Simulation summary

Within r2SCAN+rVV10, a (111)-cut slab of cubic HfO2 (P-43m) with 5 cationic layers and vacuum on both sides (at -6% biaxial strain, bare, held to its symmetry) (remark: not checked against measurements) is found to have an in-plane stress along the 6.73 Å cell edge in the bulk crystal at the same strain (tensile positive) of -9.74 GPa, a σyy of the identically strained bulk (in-plane y ⊥ 6.73 Å lattice vector, tensile > 0) of -9.78 GPa and an absolute off-diagonal in-plane stress σxy of the equally strained bulk crystal (x ∥ 6.73 Å lattice vector) of 0.04 GPa.